Computed values

Task: estimate the hybrid DFT (HSE06) result for Ti2Au3Ag (P4mm, #99) (on the lattice of Sc2Au3Ag).
Answer: magnetic moment 0.3 Bohr magnetons per atom

Q: What does HISS give for MgLu2Zn (Fm-3m)?
A: The average volume per atom is 24 Å³ per atom.

Q: What does hybrid DFT (HSE06) give for Al8AsN7 (F-43m, #216)?
A: The me* is 0.29 m_0.

Q: What does MACE-MPA-0 (machine-learned potential) give for ordered K0.5Rb1.5LiBi (Pm, #6)?
A: The average volume per atom is 41 Å³ per atom.

Q: What does HSE03 give for CrSeTe (P3m1, #156)?
A: The calculated Eg is 0.0 eV.

Q: What does hybrid DFT (HSE06) give for Ga3Al4P6As (R3m, #160) (on the lattice of Ga3Al4P6Sb)?
A: The calculated Eg is 1.9 eV.

Q: What does DFT (r2SCAN) give for Ti2V3Pd (R-3m, #166)?
A: The frequency of the lowest Γ-point optical mode (negative values denote imaginary frequencies) is 157.2 cm⁻¹.

Task: estimate the PET-OMat-S (machine-learned potential) result for ZrTa5C6 (P-3m1, #164).
Answer: bulk modulus B 292 GPa

Q: What does hybrid DFT (HSE06) give for Sc4IrAu (P4/mmm, #123) (on the lattice of Ti4IrAu) (remark: without LO-TO splitting)?
A: The top zone-centre optical mode is 378 cm⁻¹.

Q: What does rVV10 give for MgBe4S2Se3 (Imm2, #44)?
A: The me* is 0.42 m_0.

Task: estimate the DFT (r2SCAN) result for ordered Ga0.75Al0.25N (I-42m, #121) (+2.4% biaxial strain in the (001) plane, other dimensions held).
Answer: strain energy 16.57 meV atom⁻¹ and mean biaxial stress (tension positive) 9.668 GPa

Q: What does r2SCAN+D3(BJ) give for MgCd2S3 (P-3m1)?
A: The calculated Eg (direct) is 2.034 eV.

Task: estimate the TM result for SnZnS2 (C2, #5).
Answer: mh* (harmonic average over directions) 0.501 m_0

Q: What does DFT-PBEsol give for GaAl2Sb3 (Immm)?
A: The D(E) averaged from about 0.2 eV below to about 0.2 eV above EF is 0.356 states/eV per atom.

Q: What does rev-vdW-DF2 give for Ba2MgIn3 (Cm, #8) (at 2 GPa)?
A: The average volume per atom is 32 Å³ per atom.

Q: What does DFT (r2SCAN) give for ordered ScTe0.5Se0.5 (P-6m2, #187)?
A: The average volume per atom is 23 Å³ per atom.

Task: estimate the hybrid DFT (HSE06) result for MgPd2Ga (P4/mmm, #123).
Answer: average volume per atom 15 Å³ per atom

Q: What does hybrid DFT (HSE06) give for InPb (P4/mmm, #123) (on the lattice of InSn)?
A: The D(E) averaged from about 0.2 eV below to about 0.2 eV above EF is 0.419 states/eV per atom and the mean magnitude of the group velocity on the Fermi surface is 12.62 10⁵ m/s.

Task: estimate the DFT (r2SCAN) result for B3PAsSb (Imm2, #44).
Answer: unit-cell edge length a 3.427 Å, unit-cell edge length b 3.430 Å, cell length c 14.66 Å, calculated density 5.013 g/cm³, mean NN distance 2.071 Å and shortest bond length from P to its first coordination sphere 2.018 Å

Q: What does SCAN give for Li2ThSnSe4 (P2/m, #10) (-1% biaxial strain in the (001) plane)?
A: The calculated Eg is 1.1 eV.

Task: estimate the hybrid DFT (HSE06) result for rutile-type zirconia.
Answer: calculated Eg 5.2 eV
In experiments on ZrO2 (phase not stated), the band gap is 5.8 eV (gate oxide).

Q: What does DFT (r2SCAN) give for In7As2Sb5 (R3m, #160)?
A: The elastic constant C44 is 20.69 GPa, the Poisson's ratio (Voigt–Reuss–Hill average) is 0.288, the theoretical Vickers hardness (Hv, empirical model) is 3.461 GPa, the vL (polycrystal) is 3.720 km s⁻¹, the transverse elastic wave velocity in the polycrystal is 2.029 km s⁻¹ and the θD^el is 209.4 K.

Q: What does vdW-DF3-opt2 give for MgBeGe2P4 (I-4, #82) (-3.6% biaxial strain in the (001) plane)?
A: The calculated Eg is 0.9 eV.

Task: estimate the DFT-PBEsol result for GaAlTe3 (R3c).
Answer: elastic constant C44 12.70 GPa, Poisson's ratio (Voigt–Reuss–Hill average) 0.360, vL (polycrystal) 3.668 km s⁻¹, transverse elastic wave velocity in the polycrystal 1.716 km s⁻¹ and θD^el 192.1 K